DFT results

When bulk Ru (hexagonal, P63/mmc) is measured, the band gap is 0 eV (a metal, no gap). r2SCAN+rVV10 gives a fcc ruthenium(111) slab (6.5 Å thick) a theoretical band gap of 0.00 eV.

HSE06@PBE gives monoclinic InGaSe₂ (space group Pm) a theoretical band gap of 1.12 eV.